When In7P2As3Sb2 [R3m, no. 160] is calculated with DFT-PBEsol (remark: without LO-TO splitting), the highest zone-center phonon is 304 cm⁻¹.